DFT results

crystal	space group	system	functional	remark	adsorption energy of S by r2SCAN [eV]
Pt2Si	I4/mmm	slab: large	DFT (r2SCAN)	-	-0.56
RhPt2P6	Pbca	slab: large	DFT (r2SCAN)	-	-0.54
Pd5In2Ge	Pbam	slab: large	DFT (r2SCAN)	−1.10 eV on another face	-0.64
Cu3Ga	I4/mmm	(100) surface, slab: large	DFT (r2SCAN)	-	-1.84
Ag37Pb2	P-3	(0001) surface, slab: large	DFT (r2SCAN)	-	0.12
Ag14As	C2/m	(001) surface, slab: large	DFT (r2SCAN)	-	-0.15